First-principles data

- alpha-GaN, Ti at an interstitial site, M<sub>tot</sub> = 1 μ_B at q = +3, M<sub>tot</sub> = 2 μ_B at q = +2: HISS mass-weighted displacement ΔQ between charge states +3 and +2 7.44 amu^½ Å, maximum ionic displacement between the +3 and +2 charge states 0.75 angstrom
- orthorhombic platinum silicide PtSi (space group Pnma, No. 62), free-standing (100) slab, 0.56 nm thick,, 8-atomic-layer slab, both surfaces Si-terminated, unrelaxed spacing of 0.96 Å to the subsurface Pt layer, T = 300 K, transport along [001]: RPBE on rescaled r2SCAN geometries (remark: not checked against measurements) conductance per unit width in the ballistic limit (Fermi energy shifted by -0.2 eV) 6.38 G₀/nm, conductance per unit width in the ballistic limit (Fermi energy shifted by -0.1 eV) 6.36 G₀/nm, conductance per unit width in the ballistic limit (Fermi energy shifted by +0.1 eV) 3.41 G₀/nm, conductance per unit width in the ballistic limit (Fermi energy shifted by +0.2 eV) 2.77 G₀/nm
- the gas-phase dissociative ionization e⁻ + VBr2 → VBr⁺ + Br + 2 e⁻: r2SCAN-D4//ωB97X-D3(BJ) (remark: not checked against measurements; an electronic state is unsure) thermochemical threshold E<sub>th</sub>(0 K) 11.53 eV
- 4H-SiC (space group P6<sub>3</sub>mc, No. 186), F dopant on a C site, 4H polytype, charge +2, spin 1/2, on the quasi-cubic site of C, about Cs symmetry, nucleus: Si with 4 C at 1.87 to 1.89 Å, 3.08 Å from the atom with the most spin: DFT-HSE06 (remark: this charge is never the stable one; the isotropic part lacks core polarization) ²⁹Si HFC A<sub>xx</sub> (principal value of smallest magnitude) -24.4 MHz, ²⁹Si A-tensor principal component of second-largest magnitude -25.0 MHz, largest-magnitude principal value of the ²⁹Si hyperfine tensor -26.8 MHz